Simulation summary

the reaction SiClI3* → SiI3* + Cl* on Si-terminated hexagonal MoSi2(10-11) | r2SCAN+rVV10//rev-vdW-DF2 (remark: the same calculation in rev-vdW-DF2 missed its lab check; the surface itself rearranges) | activation energy from the adsorbed reactant: 1.07 eV | transition-state energy referenced to the vapor-phase reactant: 0.35 eV
indium zinc oxide (amorphous, 1 In per 2 Zn), O atom (neighbours Zn at 2.02 Å (which has 5 O), Zn at 2.13 Å (5 O), In at 2.17 Å (5 O), In at 2.19 Å (5 O); 2.45 Å from the defect) at an O vacancy (charge 0; the missing O was bonded to 2 In and 3 Zn; nearest metals Zn at 2.0 Å, In at 2.0 Å, Zn at 2.1 Å, In at 2.2 Å and Zn at 2.5 Å), convolved with a 1 eV broadening function, energies calibrated on the observed peak of ZnO | r2SCAN with half a core hole (remark: such values missed their lab check; a learned potential made the glass; it may ionize in a larger cell) | O K-edge onset energy (σ = 0.25 Mb): 531.00 eV | O K-edge XAS centroid (528–548 eV): 538.49 eV | oxygen K-edge absorption peak energy (1st of 2 peaks): 533.2 eV | absorption peak position E_peak at the O K edge (peak 2 of 2): 541.0 eV